Calculated properties

Q: What does HSE give for an N vacancy decorated with 2 H atoms in the interfacial region of Al2O3 on GaN(0001) (6.2 Å into the GaN from interface 2, the N face, (000-1), of GaN against Al2O3) (remark: one site in one model; the passivant doesn't stay bonded at the defect; not checked against measurements)?
A: The binding energy (positive if bound) relative to 2 separate atoms of interstitial H 5.1 Å into the GaN (Fermi level at the VBM of GaN) is -1.00 eV.